According to r2SCAN, C on Si's site next to a vacancy of Si in diamond cubic Si in Fd-3m (charge +1, C3v symmetry, local vibrational mode: the only one, 2-fold degenerate) has a harmonic isotope shift ν(¹³C) − ν(¹²C) for substitution of the defect C atom of -22.5 cm⁻¹.
At the HSE06 level, polar Pca2₁ HfO₂ containing Pb on 6.25% of cation sites together with compensating O-site vacancies on 3.12% of O sites (mechanically free, single Hf₃₀Pb₂O₆₂ SQS, monodomain, long axis as 1, polarization as 3, sign of P taken from the fluorite reference) (remark: not checked against measurements) shows a piezoelectric modulus e33 of -1.17 C/m², a piezoelectric modulus e31 of -1.90 C/m², a piezoelectric modulus e32 of -1.57 C/m², a piezoelectric modulus e15 of -0.34 C/m² and a piezoelectric modulus e24 of 0.45 C/m².